Within LDA, the (001) FeSi-type ruthenium monosilicide surface (7.1 Å thick layer) (remark: doubtful: it includes the strain energy of another functional's geometry) is found to have an E_surf of 2.58 J/m2.